Calculations on a neutral As vacancy (site 4 of 4) in InGa5P2As4 [Pmm2, orthorhombic] (24-atom cell) with HSE06 (remark: doubtful) yield a total magnetization of the cell of 0.250 μ_B and a max. atomic spin moment ms of 0.037 μ_B.
With HSE06, we obtain for Cu-site Mn (site 3 of 3) in Ca2Cu4AlGe3 [C222, orthorhombic] (1 in 12) (remark: doubtful) a total magnetization of the cell of 4.216 μ_B.
Calculations on a neutral N vacancy in Al2NP [Pmn21, orthorhombic] (32-atom cell) with LDA (remark: doubtful: the moment doesn't fit the electron count, so bands are partly filled on this k-mesh) yield a total magnetization of the cell of 0.630 μ_B and a max. atomic spin moment ms of 0.163 μ_B.
With PBEsol, we obtain for S-site Sb (site 2 of 5) in Hf2Sn2S5Se3 [Pm, monoclinic] (1 in 10) (remark: doubtful) a total magnetization of the cell of 0.293 μ_B and a max. atomic spin moment ms of 0.133 μ_B.
With r2SCAN, we obtain for Al substituting for Pb in PbHfO3 [R3c] (1 in 6) a total magnetization of the cell of 1 μ_B and a max. atomic spin moment ms of 0.173 μ_B.
Calculations on Ta-site Ca in nickel tantalate [P42/mnm, tetragonal] (1 in 8) with r2SCAN-L yield a total magnetization of the cell of 5 μ_B and a max. atomic spin moment ms of 1.285 μ_B.
With HSE06, we obtain for a neutral Zn vacancy (site 2 of 2) in Mg3Cd3Zn2S8 [P-4, tetragonal] (32-atom cell) a total magnetization of the cell of 2 μ_B and a max. atomic spin moment ms of 0.310 μ_B.
Calculations on a neutral Al vacancy in Sr2AlO3H [I4mm, tetragonal] (35-atom cell) with r2SCAN+D3(BJ)-ATM yield a total magnetization of the cell of 3 μ_B and a max. atomic spin moment ms of 0.649 μ_B.
With r2SCAN, we obtain for Bi-site Ti in bismuth metasilicate [Cmc21, orthorhombic] (1 in 8) a total magnetization of the cell of 1 μ_B and a max. atomic spin moment ms of 0.741 μ_B.
With HSE06, we obtain for a neutral O vacancy (site 1 of 2) in PtNi2Ag3O6 [C2/m] (36-atom cell) a total magnetization of the cell of 9 μ_B and a max. atomic spin moment ms of 1.708 μ_B.
With LDA, we obtain for a neutral H vacancy in CsHSe [R3m, rhombohedral] (36-atom cell) a total magnetization of the cell of 1 μ_B and a max. atomic spin moment ms of 0.800 μ_B.
Calculations on a neutral F vacancy (3-fold site) in cotunnite-type manganous fluoride [Pnma, orthorhombic] (24-atom cell) with r2SCAN (remark: not the ground state) yield a total magnetization of the cell of 39 μ_B and a max. atomic spin moment ms of 4.479 μ_B.
With PBEsol, we obtain for a neutral Zr vacancy in BaZrWN4 [P21/m] (28-atom cell) (remark: doubtful: the cell isn't fully relaxed) a total magnetization of the cell of 0.000 μ_B and a max. atomic spin moment ms of 0.357 μ_B.
With PBEsol, we obtain for a neutral Ni vacancy (site 1 of 4) in Pd3Ni7 [C2/m] (30-atom cell) (remark: doubtful: the k-mesh, or the interpolation on it, may be too coarse) a total magnetization of the cell of 16.9 μ_B.
Calculations on W-site Ga in tungstia [Pm-3m, cubic] (1 in 8) with MS0 (remark: doubtful) yield a total magnetization of the cell of 3 μ_B and a max. atomic spin moment ms of 0.266 μ_B.
With r2SCAN+D3(BJ)-ATM, we obtain for Ir substituting for Zr in Ruddlesden-Popper Ba2ZrO4 [I4/mmm] (1 in 5) a total magnetization of the cell of 1 μ_B and a max. atomic spin moment ms of 0.514 μ_B.